Calculated properties

Formula  Space group  Case  Method  Remark  Result  measured
Al2Rh  Fm-3m  -  PBEsol  without LO-TO splitting  highest optical phonon frequency at Γ 312 1/cm  -
ordered ZnSe0.8Te0.2  I-4m2  -  HSE06  -  computed VBM–CBM gap 1.95 eV  -
ordered In0.5Ga0.5N  P-4m2  ε_[001] = +3%, uniaxial  PBEsol  -  lowest optical-branch frequency at the BZ center (negative for an imaginary mode) 141.1 1/cm  -
HfZrPb2O6  P4mm  -  LDA  -  atomic volume 13.8 Å^3/atom  -
InSc2YN4  I4/mmm  +2.25% strain along the [100] axis, no transverse cell relaxation  PET-MAD-S 1.6 (machine-learned potential)  -  lowest optical-branch frequency at the BZ center (negative for an imaginary mode) 116.4 1/cm  -
strontium zirconate  R3m  -  PBE  -  calculated density 5.161 g/cm³; mean distance to the closest neighbouring atom 2.178 Å; length of lattice vector a 5.890 Å; lattice parameter c 7.288 Å; mean distance d_avg of the 6 nearest atoms from the Zr site 2.094 Å  SrZrO3 (Pnma): density 5.45 g/cm³
Au7Pt4Gd3  Pnnm  -  PBE+U  -  maximum local spin moment 6.900 μ_B  -
Cs2O6IBr  Cm  -1% biaxial strain in the (001) plane  revPBE+D3(BJ)  -  strain energy 0.418 meV atom⁻¹; average in-plane normal stress (+ tensile, − compressive) -0.353 GPa  -